Simulation summary

amorphous InGaZnO4 of low density (5.53 g/cm³), In atom (with a share of the trapped electrons; neighbours O at 2.09, 2.11, 2.23 and 2.39 Å; nearest metal In at 2.87 Å; 3.2 Å from the defect) at interstitial H (charge -1; as a hydroxyl; nearest metals Ga at 2.3 Å, Zn at 2.6 Å, In at 2.8 Å, In at 2.8 Å and Zn at 2.9 Å) / HSE06 ΔSCF on r²SCAN geometries (remark: not checked against measurements; a learned potential made the glass; it may ionize in a larger cell; metals trap two of the electrons, and in HSE06 such forms are almost never as stable as charge +1; includes a lasting rearrangement of the glass; without the cell's charged background, about 0.2 eV higher per unit of positive charge) / core-level In 3d binding-energy shift (relative to its element's mean in the defect-free film): -0.65 eV